First-principles data

crystal; symmetry; system; functional; remark; result
tetragonal SnGe₄; I4₁/a; In incorporated on the Sn sublattice (In_{Sn}), 1-in-6 replacement; rev-vdW-DF2; -; D(E) averaged from about 0.4 eV below to about 0.4 eV above EF 0.156 states/eV per atom
monoclinic SrMg₃Cu; P2₁/m; -; HSE06; -; D(E) averaged from about 0.2 eV below to about 0.2 eV above EF 0.450 states/eV per atom
monoclinic Li₂HgHF₆; C2/m; (100) surface plane, film 11.2 angstroms in thickness; HSE03+SOC; doubtful: the gap is so narrow that the bands may be crossed or inverted; calculated bandgap energy 0.1 eV
tetragonal Pt₂Sn; I4/mmm; Cu incorporated on the Pt sublattice (Cu_{Pt}), 1-in-16 replacement; HSE06; -; D(E) averaged from about 0.4 eV below to about 0.4 eV above EF 0.276 states/eV per atom
orthorhombic Na₂SnBr₄; Cmmm; -; TASK; -; "calculated widest DOS gap near the Fermi level EF 3.892 eV; calculated energy of the lowest unoccupied state relative to the highest occupied state 3.892 eV"
trigonal Ti₆NO; P3̄1c; neutral O vacancy defect (v_{O}), supercell size: 64 atoms, reference: pure elements; r²SCAN; -; ΔEf 6.3 eV
orthorhombic Nb₂Sn₃; Cmce; (001) surface plane, film 14.2 angstroms in thickness; HISS; -; calculated bandgap energy 0.0 eV
W5Mo7; P2/m; neutral C interstitial, 24-atom cell, W-rich; vdW-DF-cx; doubtful: it includes the strain energy of another functional's geometry; ΔEf 1.5 eV
triclinic K₃Cd₃OCl₈; P1; middle dopant pair; r²SCAN; doubtful: it includes the strain energy of another functional's geometry; E_int of the pair (< 0 for attraction) 0.093 eV
orthorhombic Ca₅Zn₂Sb; Fmmm; neutral Sb vacancy defect (v_{Sb}), 32 atoms per supercell; PBEsol; -; D(E) averaged from about 0.4 eV below to about 0.4 eV above EF 0.874 states/eV per atom
monazite-type calcium selenate; -; neutral Li interstitial (Liᵢ), 24 atoms per supercell; r²SCAN; -; "cell spin magnetic moment 1 μ_B; maximum spin magnetic moment on a single atom 0.310 μ_B"
K2NiF4-type potassium tetrafluorocobaltate(II); -; (001) surface plane, film 19.6 angstroms in thickness; r²SCAN; -; "D(E) averaged from about 0.2 eV below to about 0.2 eV above EF 0.571 states/eV per atom; spin polarisation of the electronic states near the Fermi level -100 %; maximum spin magnetic moment on a single atom 2.747 μ_B"
tetragonal Hf₄NbN₄; I4/m; (001) surface plane, film 4.5 angstroms in thickness; HSE06; -; D(E) averaged from about 0.2 eV below to about 0.2 eV above EF 0.465 states/eV per atom
orthorhombic Ba₂SrCl₆; Immm; -; HISS; -; calculated bandgap energy 7.3 eV
rhombohedral BaPd₂Bi₃; R3̄m; neutral N interstitial (Nᵢ), supercell size: 24 atoms, reference: pure elements; r2SCAN+SOC; doubtful: it includes the strain energy of another functional's geometry; ΔEf 3.4 eV
orthorhombic PdSi₂P₃; Imm2; -; r²SCAN; -; D(E) averaged from about 0.4 eV below to about 0.4 eV above EF 0.137 states/eV per atom